Computed values

SiC (silicon carbide) (F-43m, No. 216), Ta_Si substitutional defect at a 30° Shockley partial with Si core, Burgers vector 1/6⟨112⟩, line along ⟨110⟩, glide plane (111), core structure: glide set, with its core atoms paired along the line, one defect per 12.3 Å of line; HSE06 on r2SCAN geometries (remark: the same calculation in r2SCAN missed its lab check in Si); E_b to the dislocation (E_b > 0 attractive), E_F − E_VBM = 0.77 eV: 0.72 eV; E_b to the dislocation (E_b > 0 attractive), E_F − E_VBM = 2.23 eV: 0.76 eV
Si (Fd-3m), Ga on Si's site at the Frank partial of vacancy type, Burgers vector 1/3⟨111⟩, line along ⟨110⟩, fault plane (111), core structure: 5/7 ring, with every atom fourfold, one defect per 15.4 Å of line; dielectric-dependent r2SCAN hybrid on r2SCAN geometries (remark: the same calculation in r2SCAN missed its lab check); binding energy to the dislocation in charge state -1 (positive = attractive): 0.50 eV
GaAs (F-43m), Cr on Ga's site at the As core of the perfect 60° dislocation, Burgers vector 1/2⟨110⟩, line along ⟨110⟩, glide plane (111), core structure: glide set, with a 5/7 ring and a single period, one defect per 16.0 Å of line; dielectric-dependent r2SCAN hybrid on r2SCAN geometries (remark: the same calculation in r2SCAN missed its lab check in Si); E_b to the dislocation (E_b > 0 attractive), E_F at midgap, q_core = 0, q_bulk = -1: 0.98 eV
Zr (zirconium) (P6_3/mmc, No. 194), oxygen interstitial at an ⟨a⟩ edge dislocation with {10-10} glide plane, slip vector 1/3⟨11-20⟩, slip plane (1-100), dislocation line parallel to [0001], linear defect density 1 per 10.2 Å; r2SCAN on PBEsol geometries (remark: this method missed its lab check in other metals); binding energy to the dislocation (positive = attractive): 0.08 eV
InP (F-43m), interstitial F at the In core of the 30° Shockley partial, Burgers vector 1/6⟨112⟩, line along ⟨110⟩, glide plane (111), core structure: glide set, with its core atoms paired along the line, one defect per 16.7 Å of line; HSE06 on r2SCAN geometries (remark: the same calculation in r2SCAN missed its lab check in Si; includes the potential of a charged line, which depends on the cell); E_bind to the dislocation, positive when bound, E_F at 65% of E_g from the valence band maximum, q_core = +1 and q_bulk = -1: 1.57 eV; binding energy to the dislocation in charge state +1 (positive = attractive): 2.57 eV